Computed values

ErV8B6 (Pm, No. 6), distant pair by GGA-PBEsol => shortest Er···Er pair distance d_min 5.037 Å
ErPb7S8 (I4/mmm, No. 139), distant pair by GGA-PBEsol => shortest Er···Er pair distance d_min 5.875 Å